According to PET-OMat-S+D3(BJ) (machine-learned potential), BaLi2Te2 (I4/mmm, tetragonal) has a mean atomic volume of 27 Å3/atom.